Calculated properties

formula; space group; case; method; mean atomic volume [Å³/atom]
V2InC; P6_3/mmc; +3% strain applied along the [1-100] axis; DFT (PBE); 13.7